HSE06 hybrid DFT run on La2Cd2PSbO2 [P4mm], Sn dopant on a Sb site (Sn_Sb), 1 in 4 (remark: doubtful) finished: calculated widest gap near the Fermi level = 0.548 eV, net spin moment of the cell = 1 μB
r²SCAN+rVV10 run on AgIn5(110) surface [P4/mmm], 4.6 Å film finished: surface energy = 0.7 J/m2
HSE12 run on BaTeI(010) surface [Immm], 13.0 Å film finished: electron affinity = 3.0 eV
r2SCAN meta-GGA run on MnFe3Co3Pt [P4mm], Ni dopant on a Mn site (Ni_Mn), 1 in 4 (remark: not the ground state; doubtful: it includes the strain energy of another functional's geometry) finished: substitution energy = 0.2 eV
GGA-PBEsol run on Y2Ni2Se [R-3m] finished: elastic constant C13 = 62.61 GPa, elastic constant C33 = 137.8 GPa, elastic constant C44 = 38.00 GPa, largest spin moment on one atom = 0.148 μB, Poisson's ratio (Hill average) = 0.328, longitudinal speed of sound in a polycrystal = 4.753 km/s
PBEsol+DMFT run on Rh2Ni [Pmmn] finished: largest lasting moment of a d shell in the paramagnet = 0.265 μB, largest instantaneous moment of a d shell = 1.317 μB, mass enhancement of the quasiparticles = 1.524
HISS run on FrLiZnPo2(100) surface [I-4m2], 6.8 Å film finished: calculated smallest direct gap = 1.581 eV
r2SCAN meta-GGA run on NbNiCuAl [F-43m] finished: lattice constant a = 6.004 Å
PET-MAD-S 1.6 (machine-learned potential) run on BaAuBiSe3 [P21/m] finished: volume = 30 Å³/atom
DFT-LDA run on MgZn2O3 [Fmmm] finished: volume = 9 Å³/atom
GGA-PBEsol run on Ti2Ni3Cu3(10-10) surface [R32], 5.9 Å film finished: surface energy = 2.3 J/m2
GGA-PBEsol run on La5NiTe2 [Pbam], (100) surface, 8.1 Å film finished: work function = 2.9 eV
optPBE-vdW run on Ti2AlO5(001) surface [Cmcm], 4.8 Å film (remark: doubtful: it includes the strain energy of another functional's geometry) finished: surface energy = 1.5 J/m2
r2SCAN meta-GGA run on Ta5Mo(110) surface [P4/mmm], 6.9 Å film finished: work function = 4.8 eV
r²SCAN+D3(BJ) run on MoAl5 [C2/c], Y dopant on a Mo site (Y_Mo), 1 in 6 finished: density of states within about 0.4 eV of the Fermi level = 0.246 states/eV per atom
HSE12s run on PdAuSn(110) surface [I4mm], 7.5 Å film finished: density of states within about 0.2 eV of the Fermi level = 0.344 states/eV per atom
mBEEF run on TiAl2 [I41/amd], Ge dopant on an Al site (Ge_Al) (next to 6 Al and 6 Ti), 1 in 16 finished: density of states within about 0.4 eV of the Fermi level = 0.445 states/eV per atom
AM05 run on Zn3Al [I4/mmm], Ge substituting for Al, 1 in 8 finished: density of states within about 0.4 eV of the Fermi level = 0.317 states/eV per atom
optB88-vdW run on A15 V3Sb [Pm-3n] finished: density of states within about 0.4 eV of the Fermi level = 0.898 states/eV per atom
GGA-PBEsol run on CdSbSe2I(110) surface [C2/m], 7.9 Å film finished: ionization energy = 5.8 eV
GGA-PBEsol run on Zr2Ni2GaSb(110) surface [I-42d], 8.4 Å film finished: work function = 3.9 eV
r2SCAN meta-GGA run on Ta4Ru5Zn [P4/mmm], neutral H interstitial defect (H_i), 40-atom cell, from the pure elements finished: defect formation energy = 0.5 eV
PET-OMat-S (machine-learned potential) run on Ba2AuN2 [C2/c] finished: energy of formation = -0.6 eV/atom
GGA-PBEsol run on RbVN2 [Fd-3m], C substituting for N, 1 in 16 (remark: doubtful: the cell's symmetry or starting geometry may have kept it from a lower structure) finished: substitution energy = 3.4 eV
r2SCAN meta-GGA run on MnRh2Ga(110) surface [Fm-3m], 10.6 Å film finished: mean distance to the nearest neighbour = 2.576 Å, distance between the film's outermost nuclei = 8.657 Å, shortest distance between two atoms = 2.526 Å
optB88-vdW run on HfSn4S9Se, ultrathin sheet finished: ionization energy = 6.4 eV
PBEsol+DMFT run on TiMn3Ir2Al2 [P-4m2] finished: largest lasting moment of a d shell in the paramagnet = 2.708 μB, largest instantaneous moment of a d shell = 3.061 μB
DFT-LDA run on VMoMn4 [F-43m], Fe substituting for Mn, 1 in 16 finished: density of states within about 0.4 eV of the Fermi level = 1.431 states/eV per atom
GGA-PBEsol run on ordered In0.6Ga0.4Te(010) surface [C2/m], 8.5 Å film finished: work function = 4.6 eV
r2SCAN meta-GGA run on yttrium hexaboride [Pm-3m], P dopant on a B site (P_B), 1 in 48 finished: density of states within about 0.4 eV of the Fermi level = 0.130 states/eV per atom
HSE06 hybrid DFT run on CaPdCuGa(11-20) surface [R3m], 17.1 Å film finished: density of states within about 0.2 eV of the Fermi level = 0.382 states/eV per atom
GGA-PBEsol run on Hf3GaC [Cmcm], neutral C vacancy, 30-atom cell, from the pure elements finished: defect formation energy = 2.9 eV